[DFT-r2SCAN] antifluorite magnesium silicide: strongest Raman line = 265 cm-1, strongest Raman line percent of area = 100, strongest Raman line efficiency = 430 ×10⁻⁹ per cm per sr, total Raman efficiency = 430 ×10⁻⁹ per cm per sr, mean electronic permittivity = 12.77; vs expt.: electronic permittivity 13.3
[r2SCAN+rVV10 and r2SCAN] CaAl2Te4 in P4/nbm: strongest Raman line = 150 cm-1, strongest Raman line percent of area = 51, strongest Raman line efficiency = 6000 ×10⁻⁹ per cm per sr, total Raman efficiency = 12000 ×10⁻⁹ per cm per sr, mean electronic permittivity = 7.15
[r2SCAN+rVV10 and r2SCAN] Tl3TaS4 in I-43m: strongest Raman line = 165 cm-1, strongest Raman line percent of area = 82, strongest Raman line efficiency = 5200 ×10⁻⁹ per cm per sr, total Raman efficiency = 6300 ×10⁻⁹ per cm per sr, mean electronic permittivity = 6.38
[DFT-r2SCAN] Ag3F7Sn in Cm: strongest Raman line = 530 cm-1, strongest Raman line percent of area = 66, strongest Raman line efficiency = 240 ×10⁻⁹ per cm per sr, total Raman efficiency = 370 ×10⁻⁹ per cm per sr, mean electronic permittivity = 2.91
[r2SCAN+rVV10 and r2SCAN] copper(I) tetrabromoaluminate in P-42c: strongest Raman line = 209 cm-1, strongest Raman line percent of area = 36, strongest Raman line efficiency = 230 ×10⁻⁹ per cm per sr, total Raman efficiency = 620 ×10⁻⁹ per cm per sr, mean electronic permittivity = 3.51
[DFT-r2SCAN] open-framework silicon (Si24) in Cmcm: strongest Raman line = 481 cm-1, strongest Raman line percent of area = 23, strongest Raman line efficiency = 1100 ×10⁻⁹ per cm per sr, total Raman efficiency = 5000 ×10⁻⁹ per cm per sr, mean electronic permittivity = 11.38; vs expt.: Si (Fd-3m): electronic permittivity 12.1
[DFT-r2SCAN] BaGa2Mg2N4 in Cm: strongest Raman line = 210 cm-1, strongest Raman line percent of area = 9, strongest Raman line efficiency = 61 ×10⁻⁹ per cm per sr, total Raman efficiency = 660 ×10⁻⁹ per cm per sr, mean electronic permittivity = 5.79
[DFT-r2SCAN] Ba2N3V in Cmce: strongest Raman line = 813 cm-1, strongest Raman line percent of area = 19, strongest Raman line efficiency = 850 ×10⁻⁹ per cm per sr, total Raman efficiency = 4600 ×10⁻⁹ per cm per sr, mean electronic permittivity = 6.43